When Ti3Pt2NiSi3 [P3m1, #156] is calculated with LDA, the harmonic mean of the directional hole effective masses is 1.813 mₑ.